At the r2SCAN level, rhombohedral Sc3Ni8Au in R3m shows a Vzz(Au) of 1.46 ×10²¹ V/m², an EFG asymmetry parameter η at the Au site of 0.00, an Au quadrupolar coupling magnitude of 19.3 MHz and a maximum gold nuclear quadrupole resonance (NQR) frequency of 9.67 MHz.
According to r2SCAN, trigonal BaAu2Zn2In in P-3m1 has an Au quadrupolar coupling magnitude of 189 MHz and a maximum gold nuclear quadrupole resonance (NQR) frequency of 94.3 MHz.